Simulation summary

Calculations on Co<sub>20</sub>B<sub>7</sub> in I4 with DFT (r2SCAN) yield a highest magnetic moment on any atom of 1.92 μB, a μ<sub>0M</sub> of 1.39 T, an abs(P(E<sub>F</sub>)) of 61 % and an energy advantage of parallel spin alignment over the best alternative arrangement of 24 meV per magnetic atom.
With r2SCAN+rVV10, we obtain for Rb<sub>3</sub>Gd<sub>2</sub>ScO<sub>6</sub> in C2/m a highest magnetic moment on any atom of 6.86 μB, a μ<sub>0M</sub> of 0.00 T and an energy advantage of parallel spin alignment over the best alternative arrangement of -2 meV per magnetic atom.
With DFT (r2SCAN), we obtain for Ca<sub>3</sub>InO in Pm-3m (remark: the magnetic order is undecided) a highest magnetic moment on any atom of 0.11 μB, a μ<sub>0M</sub> of 0.03 T and an abs(P(E<sub>F</sub>)) of 9 %.
Calculations on Zr<sub>3</sub>Co<sub>4</sub>Ge<sub>2</sub>Si<sub>2</sub> in Immm with DFT (r2SCAN) yield a highest magnetic moment on any atom of 1.07 μB, a μ<sub>0M</sub> of 0.00 T, an abs(P(E<sub>F</sub>)) of 0.00 % and an energy advantage of parallel spin alignment over the best alternative arrangement of -21 meV per magnetic atom.
With hybrid DFT (HSE06), we obtain for Gd3Lu5Sc2H10O10 in P-4m2 a highest magnetic moment on any atom of 6.84 μB, a μ<sub>0M</sub> of 0.00 T and an energy advantage of parallel spin alignment over the best alternative arrangement of -1 meV per magnetic atom.
With DFT (r2SCAN), we obtain for Fe<sub>10</sub>Al in I4/mmm a highest magnetic moment on any atom of 2.83 μB, a μ<sub>0M</sub> of 2.29 T, an abs(P(E<sub>F</sub>)) of 50 % and an energy advantage of parallel spin alignment over the best alternative arrangement of 8 meV per magnetic atom.
With DFT (r2SCAN), we obtain for Ag6Sn6WSb3Te16 in R-3m (remark: the magnetic order is undecided) a highest magnetic moment on any atom of 1.63 μB, a μ<sub>0M</sub> of 0.03 T, an abs(P(E<sub>F</sub>)) of 8 % and an energy advantage of parallel spin alignment over the best alternative arrangement of -14 meV per magnetic atom.
With DFT (r2SCAN), we obtain for Mn3Ni2Si in Fd-3m (remark: the magnetic order is undecided) a highest magnetic moment on any atom of 3.75 μB, a μ<sub>0M</sub> of 0.65 T, an abs(P(E<sub>F</sub>)) of 15 % and an energy advantage of parallel spin alignment over the best alternative arrangement of -1 meV per magnetic atom.
Calculations on Ag<sub>2</sub>Co<sub>2</sub>O<sub>7</sub> in Fd-3m with DFT (r2SCAN) yield a highest magnetic moment on any atom of 0.77 μB, a μ<sub>0M</sub> of 0.31 T, an abs(P(E<sub>F</sub>)) of 77 % and an energy advantage of parallel spin alignment over the best alternative arrangement of 51 meV per magnetic atom.
With r2SCAN+rVV10, we obtain for NaPb12MoS14 in R-3 (remark: the magnetic order is undecided) a highest magnetic moment on any atom of 2.05 μB, a μ<sub>0M</sub> of 0.05 T and an energy advantage of parallel spin alignment over the best alternative arrangement of 1 meV per magnetic atom.
With r2SCAN+U+rVV10, we obtain for Co5(TeO6)(TeO3)2 in P3 (remark: the magnetic order is undecided) a highest magnetic moment on any atom of 2.63 μB, a μ<sub>0M</sub> of 0.14 T and an energy advantage of parallel spin alignment over the best alternative arrangement of -10 meV per magnetic atom.
With DFT (r2SCAN), we obtain for NiIn5Nb6O24 in P-1 a highest magnetic moment on any atom of 1.91 μB, a μ<sub>0M</sub> of 0.00 T and an energy advantage of parallel spin alignment over the best alternative arrangement of -4.9 meV per magnetic atom.
Calculations on FeCoSn4 in I422 with DFT (r2SCAN) yield a highest magnetic moment on any atom of 2.54 μB, a μ<sub>0M</sub> of 0.00 T, an abs(P(E<sub>F</sub>)) of 0.00 % and an energy advantage of parallel spin alignment over the best alternative arrangement of -7 meV per magnetic atom.
Calculations on MnAuHg in Amm2 with DFT (r2SCAN) yield a highest magnetic moment on any atom of 4.22 μB, a μ<sub>0M</sub> of 0.00 T, an abs(P(E<sub>F</sub>)) of 8 % and an energy advantage of parallel spin alignment over the best alternative arrangement of -64 meV per magnetic atom.
With DFT (r2SCAN), we obtain for Ag<sub>5</sub>Nb<sub>8</sub>O<sub>24</sub> in P1 (remark: the magnetic order is undecided) a highest magnetic moment on any atom of 0.40 μB, a μ<sub>0M</sub> of 0.07 T, an abs(P(E<sub>F</sub>)) of 100 % and an energy advantage of parallel spin alignment over the best alternative arrangement of 3 meV per magnetic atom.
Calculations on Ag<sub>3</sub>NiF<sub>6</sub> in P2<sub>1</sub>/c with r2SCAN+U yield a highest magnetic moment on any atom of 1.68 μB, a μ<sub>0M</sub> of 0.09 T and an energy advantage of parallel spin alignment over the best alternative arrangement of 2 meV per magnetic atom.